Simulation summary

With r2SCAN on HSE06 geometries, we obtain for Mg on Al's site next to Si on Al's site in wurtzite AlN in P63mc (charge +1, spin 1/2, about C1 symmetry, nucleus: N with 3 Al at 1.90 to 1.91 Å and 1 Mg at 2.24 Å, with the most spin) (remark: in a test radical the isotropic part was over 25% off the all-electron value) an isotropic part of the nitrogen-14 hyperfine tensor of 30.1 MHz and a nitrogen-14 anisotropic hyperfine parameter (A∥ − a)/2 of 26.1 MHz.